Computed values

Crystal	Symmetry	System	experiment	Method	Remark	Result
orthorhombic TiWGe2Si2 (110)	F222	film 8.2 angstroms in thickness	-	rev-vdW-DF2	-	work function 4.28 eV
wolframite InNbO4 (001)	-	film 5.2 angstroms in thickness	-	PW91	doubtful: it includes the strain energy of another functional's geometry	surface energy 1.11 J/m2
cubic Ti6Ni16Ge7	Fm-3m	Mn at the Ti position, on 1 of 6 sublattice sites	-	DFT (PBEsol)	-	density of states within about 0.4 eV of the Fermi level 0.726 states/eV per atom; spin polarisation near the Fermi level 3.03 %; net spin moment of the cell 3.776 μB; largest spin moment on one atom 3.498 μB
tetragonal Ca4AsSbO (100)	I4mm	film 9.1 angstroms in thickness	-	DFT (PBE)	doubtful: it includes the strain energy of another functional's geometry	surface energy 0.79 J/m2
TiWAl6	C2/m	Sn substituting for Al (next to 8 Al, 1 Ti and 3 W), 1 in 18	-	SCAN	-	density of states within about 0.4 eV of the Fermi level 0.310 states/eV per atom
rhombohedral Hf3Zr2N5	R-3m	neutral Zr vacancy, 30-atom supercell, elemental reference states	-	PET-OMat-S (machine-learned potential)	-	formation energy 2.63 eV
TiIrSi2	Pmn21	(100) surface, 5.9 Å film	-	DFT (PBE)	-	density of states within about 0.2 eV of the Fermi level 0.611 states/eV per atom
CrFe2	-	film, in (10-10) orientation,, slab thickness ca. 10 Å, Miller indices {211} in the underlying cubic lattice, Ru substitution at the outermost Fe positions	-	DFT (PBEsol)	doubtful	net magnetic moment 0.63 μB/atom
rhombohedral Hf2CO	R-3m	neutral Hf vacancy, 28-atom simulation cell	-	DFT (PBE)	-	density of states within about 0.4 eV of the Fermi level 0.248 states/eV per atom
monoclinic SnSi2Ge3N8	Pm	-	-	DFT (PBEsol)	doubtful	hole mass (harmonic mean over directions) 1.750 m_e
orthorhombic TaWSi4 (010)	Cmmm	film 15.9 angstroms in thickness	-	r2SCAN+SOC	-	work function 4.29 eV
Ga3PAsSb	Imm2	Cd substituting for Ga (next to 2 P and 2 Sb), 1 in 15	-	DFT (PBEsol)	-	lattice constant a 3.992 Å; lattice constant b 4.086 Å; lattice constant c 17.51 Å; mean distance from the doped site to its 4 nearest neighbours 2.630 Å; change in volume per atom 0.972 %
trigonal GaAlPAs (11-20)	P3m1	film 5.9 angstroms in thickness	-	DFT (PBEsol)	-	ionization energy 5.50 eV
PbSbAsO6	P312	-	-	DFT (LDA)	doubtful: it includes the strain energy of another functional's geometry	formation energy -1.42 eV/atom
trigonal Cs3SrPb2Cl9	P-3m1	-	-	DFT (r2SCAN)	doubtful: the cell and its end members may not have kept one structure	energy of mixing from CsPbCl3 and CsSrCl3 in the Pm-3m structure 4.750 meV/atom
orthorhombic TaVN2 (100)	Imm2	film 8.6 angstroms in thickness	-	DFT (PBEsol)	doubtful: it includes the strain energy of another functional's geometry	surface energy 3.57 J/m2
monoclinic AlBN2 (010)	Cm	film 8.2 angstroms in thickness	-	LAK	-	electron affinity 2.58 eV
hexagonal AlI3O9	P6_3	-	-	SevenNet-l3i5 (machine-learned potential)	-	volume 14.8 Å³/atom
trigonal GeBi2Sb2Se7	P3m1	Sn at the Bi position (site 1 of 2), on 1 of 6 sublattice sites	-	HSE03	doubtful: the step to a band edge, which was taken from another method's bands, may not hold here	calculated gap between filled and empty levels 0.000 eV
AlGa3P4	P-43m	Hg substituting for Ga, 8.33% Hg	-	DFT (PBE)	-	lattice constant a 5.528 Å; mean distance from the doped site to its 4 nearest neighbours 2.526 Å; change in volume per atom 1.253 %
vacancy-ordered double perovskite Cs2SnBr6	-	-	-	PET-OMat-S (machine-learned potential)	-	formation energy -1.41 eV/atom
orthorhombic TiAl2N3	Pmmn	-	-	DFT (PBEsol)	-	volume 8.7 Å³/atom
rhombohedral RbSbF6 (11-20)	R-3	film 11.6 angstroms in thickness	-	HSEsol	-	electron affinity 3.88 eV
orthorhombic LiCuBr2 (100)	Pmn2_1	film 4.0 angstroms in thickness	-	HSEsol	-	ionization energy 6.56 eV
orthorhombic BaSrBi (100)	Imm2	film 10.3 angstroms in thickness	-	PET-MAD-S 1.6+D3(BJ) (machine-learned potential)	-	surface energy 0.49 J/m2
ZnO	-	-	band gap = 3.2 eV (bulk)	GLLB-SC	-	calculated smallest direct gap 2.255 eV
Ba2N	R-3m	-	-	DFT (r2SCAN)	-	density of states within about 0.2 eV of the Fermi level 0.525 states/eV per atom; mean Fermi velocity 3.152 10⁵ m/s
monoclinic In2TeSe	Cm	2D slab, N = 2 layers	-	r2SCAN+rVV10	-	ionization energy 5.56 eV
ScInO3	R32	-	-	DFT (PBEsol)	-	mean electron effective mass 0.34 m_e
orthorhombic SiGe	Imm2	Al at the Si position (site 1 of 3), on 1 of 15 sublattice sites	Si0.5Ge0.5 (alloy, amorphous): optical gap = 1.45 eV (film, hydrogenated a-Si,Ge:H, about 50 at.% Ge, glow discharge, Tauc plot)	GFN1-xTB (tight binding)	-	calculated widest gap near the Fermi level 0.217 eV; calculated gap between filled and empty levels 0.000 eV
rhombohedral Ge5Si	R3	neutral native Ge interstitial, in the silicon-rich limit, using a cell of 24 atoms	-	PET-OMat-S (machine-learned potential)	-	formation energy 2.79 eV
trigonal WSSe	P-3m1	2D slab, 1L	-	DFT (PBE)	doubtful	ionization energy 5.77 eV